Computed values

G₀W₀@r2SCAN, with the vacuum from r2SCAN run on (110)-oriented tetragonal Al2GeMgN4 surface (I-42m, No. 121) (remark: from the mean of two faces 0.8 eV apart) finished: EA (G0W0, most stable surface) = 1.99 eV, E_vac − E_VBM (G0W0, lowest-energy surface) = 7.37 eV
band alignment in G0W0 (on r2SCAN's bands) run on scheelite-type BaWO4 (I41/a), (001) surface finished: EA (G0W0, most stable surface) = 1.30 eV
band alignment in G0W0 (on r2SCAN's bands) run on (01-1)-oriented triclinic BiO4Zr surface (P-1, No. 2) (remark: about 0.4 eV less on a face of like energy) finished: EA (G0W0, most stable surface) = 4.59 eV
G₀W₀@r2SCAN, with the vacuum from r2SCAN run on (101)-oriented weberite-type La3O7Ta surface finished: EA (G0W0, most stable surface) = 1.37 eV, E_vac − E_VBM (G0W0, lowest-energy surface) = 7.03 eV
G₀W₀@r2SCAN, with the vacuum from r2SCAN run on (011)-oriented orthorhombic O7SbY3 surface (Cmcm, No. 63) finished: EA (G0W0, most stable surface) = 2.21 eV, E_vac − E_VBM (G0W0, lowest-energy surface) = 7.72 eV